| crystal | space group | functional | result |
|---|---|---|---|
| Au1 Cs2 O6 Pt1 | Fm-3m | PW91 | volume per atom 15.6 Å3/atom |
| ordered Hf0.25Zr0.75Se2 | P-4m2 | DFT (PBE) | theoretical lowest direct band-gap energy E_dir 0.382 eV |